Simulation summary

We ran DD-r2SCANH with spin-orbit coupling on kukharenkoite-(La) (Ba₂LaC₃O₉F) and found that its excess of the least direct gap over the band gap by DD-r2SCANH is 0.21 eV.